Computed values

(100) Cs4TeHI surface [I4mm], 11.3 Å film
functional: HSE
electron affinity: 1.01 eV

SrAg2BiF8 [P-1], neutral interstitial Ag, 36-atom cell
functional: OFR2
remark: doubtful: the average over energy may be far from the value at the Fermi level itself, and can even change the other way
density of states within about 0.4 eV of the Fermi level: 0.556 states/eV per atom

Au4Ag2LiCd2 [Cm]
functional: GGA-PBEsol
density of states within about 0.4 eV of the Fermi level: 0.267 states/eV per atom
energy of mixing from Au4Ag2Li3 and Au4Ag2Cd3 in the C2/m structure: -11.35 meV/atom

Rh4CoGa5 [P4/mmm]
functional: GGA-PBEsol
transverse speed of sound in a polycrystal: 2.784 km/s
elastic Debye temperature: 394.8 K

Sn3Ge3Si8 [P1], neutral missing Si atom (site 1 of 8), 42-atom cell, from the pure elements
functional: GGA-PBEsol
defect formation energy: 2.91 eV

Ti5As3 [P63/mcm], neutral As vacancy, 32-atom cell
functional: r²SCAN
density of states within about 0.4 eV of the Fermi level: 0.812 states/eV per atom

Ta3B4 [Immm]
functional: r²SCAN
density of states within about 0.4 eV of the Fermi level: 0.260 states/eV per atom

Al3AsSb2 [Pm], Si substituting for Al (site 4 of 6), 1 in 12
functional: HSE
calculated widest gap near the Fermi level: 0.486 eV
calculated gap between filled and empty levels: 0.000 eV

MgZn3W4O16 [P2], neutral O vacancy (site 1 of 8), 24-atom cell, from the pure elements
functional: HSE
remark: doubtful: it includes the strain energy of another functional's geometry
defect formation energy: 5.72 eV

Mo3ReS4Se4 [Imm2], neutral Re on the Se site (next to 3 Mo), 24-atom cell, from the pure elements
functional: HSE
remark: doubtful: it includes the strain energy of another functional's geometry
defect formation energy: 6.66 eV

Sr2H2BrI [P4mm], neutral I on the Br site, 24-atom cell, from the pure elements
functional: r²SCAN
defect formation energy: 0.74 eV

BaCaAu2As2 [P-3m1], neutral Ba interstitial, 24-atom cell, from the pure elements
functional: LDA
remark: doubtful: it includes the strain energy of another functional's geometry
defect formation energy: 1.47 eV